Calculated properties

| compound | space group | theory | result |
|---|---|---|---|
| Ca2CoRh2 | Immm, No. 71 | r2SCAN meta-GGA | Ca 3d contribution to N(E_F) in states per eV per Ca atom 0.15; Co 3d contribution to N(E_F) in states per eV per Co atom 0.71; Rh 4d contribution to N(E_F) in states per eV per Rh atom 0.45 |
| Ac6BiO12 | R-3, No. 148 | r2SCAN meta-GGA | Bi 6s contribution to N(E_F) in states per eV per Bi atom 0.001; Bi 6p contribution to N(E_F) in states per eV per Bi atom 0.002; Ac 6d contribution to N(E_F) in states per eV per Ac atom 0.039; Ac 5f contribution to N(E_F) in states per eV per Ac atom 0.11; O 2p contribution to N(E_F) in states per eV per O atom 0.77 |
| VBSe3 | R-3, No. 148 | r2SCAN+rVV10 | V 3d contribution to N(E_F) in states per eV per V atom 1.19; B 2p contribution to N(E_F) in states per eV per B atom 0.18; Se 4p contribution to N(E_F) in states per eV per Se atom 0.29 |
| Co2RhIr2 | Cmmm, No. 65 | r2SCAN meta-GGA | Co 3d contribution to N(E_F) in states per eV per Co atom 0.78; Rh 4d contribution to N(E_F) in states per eV per Rh atom 1.36; Ir 5d contribution to N(E_F) in states per eV per Ir atom 0.90 |